Simulation summary

Calculations on a Ta_{Nb} center (11-fold site) in pentaniobium trisilicide (Nb5Si3) (space group Fmmm) (sublattice concentration 1/20) with r²SCAN yield a lattice constant a of 9.307 Å, a b-axis length of 9.310 Å, a c lattice constant of 11.88 Å, an average distance from the dopant site to its 11 nearest neighbors of 2.893 Å and a ΔV_atom/V_atom of -0.106 %. Calculations on sodalite-type C4A3 with LDA yield a calculated largest spacing between adjacent energy levels near the Fermi level of 3.851 eV and a calculated highest occupied to lowest unoccupied eigenvalue gap of 3.851 eV. With BEEF-vdW, we obtain for a LuCuIn(10-10) slab (space group P-62m) (6.3 Å slab) an electron work function of 3.57 eV. With HSE, we obtain for an Y3Ag8(110) slab (space group C2/m) (7.6 Å slab) (remark: doubtful: the cells may differ in a second way, such as a distortion that only some of them made, so their differences needn't come from the stated change) a DOS within ~0.2 eV of EF of 0.488 states/eV per atom.